DFT results

Q: What does DFT (r2SCAN) give for a neutral aluminum-on-titanium antisite in TiCu6Al (#25) (32-atom cell, μi = μi(pure element)) (remark: doubtful: it includes the strain energy of another functional's geometry)?
A: The ΔEf is -0.63 eV.

Q: What does DFT (r2SCAN) give for RuCo2 (#12)?
A: The average DOS within approximately ±0.2 eV of the Fermi level is 1.045 states/eV per atom, the spin polarization P close to the Fermi level is -18.09 % and the maximum local spin moment is 1.801 μB.

Q: What does DFT-LDA give for ordered W0.8Mo0.2N (#38)?
A: The average DOS within approximately ±0.4 eV of the Fermi level is 0.536 states/eV per atom.

Task: estimate the PBE+D3(BJ) result for a neutral tellurium-site vacancy in ordered ZrS1.5Te0.5 (#156) (periodic cell with 24 atoms).
Answer: average DOS within approximately ±0.4 eV of the Fermi level 0.493 states/eV per atom

Q: What does DFT (r2SCAN) give for NbGa3 (#69)?
A: The average DOS within approximately ±0.4 eV of the Fermi level is 0.166 states/eV per atom.

Task: estimate the DFT (PBEsol) result for a neutral interstitial oxygen atom in Si2GeN4 (#11) (periodic cell with 28 atoms).
Answer: maximum atomic displacement in the host lattice 0.163 Å

Task: estimate the DFT (PBEsol) result for Ag2PdSn (#156) (remark: doubtful).
Answer: average DOS within approximately ±0.2 eV of the Fermi level 0.371 states/eV per atom and Fermi velocity averaged over the Fermi surface 6.930 10⁵ m/s

Task: estimate the DFT (PBE) result for a neutral phosphorus self-interstitial in ordered CdAs0.5P1.5 (#5) (periodic cell with 24 atoms).
Answer: calculated width of the largest electronic gap close to EF 0.469 eV and calculated energy gap between occupied and unoccupied states 0.000 eV

Q: What does DFT (PBE) give for VMoGe4 (#11)?
A: The minimum distance between any two atoms is 2.530 Å.

Task: estimate the DFT (PBE) result for a neutral germanium-site vacancy (site 1 of 2) in Si7C5Ge2 (#1) (periodic cell with 28 atoms).
Answer: average DOS within approximately ±0.4 eV of the Fermi level 0.134 states/eV per atom

Q: What does PET-OMat-S (machine-learned potential) give for a neutral nitrogen-site vacancy (next to 3 Ge and 1 Mg) in MgGeN2 (#160) (28-atom cell, μi = μi(pure element))?
A: The ΔEf is 2.31 eV.

Task: estimate the DFT (PBEsol) result for a (11-20)-oriented surface of InGaAlP3 (#156) (7.9 Å thick).
Answer: ionization potential 5.47 eV